Calculated properties

formula & symmetry & functional & Be2CdSe3–Mg2CdSe3 mixing energy (Cc endmembers as reference) [meV per atom] \\
\hline
Cd2BeMg3Se6 & P1 & HSE & 14.82 \\